Task: estimate the r²SCAN+rVV10 result for wurtzite BeSe [P63mc].
Answer: mean atomic volume 17.1 A^3/atom

Q: What does r²SCAN+rVV10 give for SiP2N4S [P-1]?
A: The calculated density is 2.68 g/cm³, the energy relative to competing phases is 34 meV atom⁻¹ and the cohesive energy (E_coh) is 4.91 eV/atom.

Q: What does r2SCAN give for V7Ni [Pm-3] (remark: the magnetic order is undecided)?
A: The largest site-resolved magnetic moment is 0.14 μB, the magnetization is 0.15 T, the modulus of the electron spin polarization P(EF) is 4 % and the min(E_non-FM) − EFM is 1 meV per magnetic atom.

Q: What does r²SCAN+U+rVV10 give for Hg2MnF6 [P-1]?
A: The theoretical minimum direct band gap is 0.23 eV.